DFT results

H-passivated Si$_{0.5}$Ge$_{0.5}$(100)-2×1 (one H on every dimer atom) after an uptake of 3.3 HCl/nm², recoil ejection of GeH2 from the surface, 1.22 nm² cell, 0 K, one simulation of a 5.147 eV kick along the outward normal to the whole GeH$_{2}$ unit, which is anchored by 2 Ge-Ge bonds and whose Ge sits 3.37 Å below the top atom
functional: r2SCAN molecular dynamics
vertical displacement of GeH$_{2}$ at 16.19 fs: 0.57 Å
vertical displacement of GeH$_{2}$ at 31.59 fs: 1.03 Å
vertical displacement of GeH$_{2}$ at 53.43 fs: 1.51 Å
vertical displacement of GeH$_{2}$ at 92.95 fs: 2.02 Å
vertical displacement of GeH$_{2}$ at 147.29 fs: 2.51 Å
vertical displacement of GeH$_{2}$ at 197.07 fs: 3 Å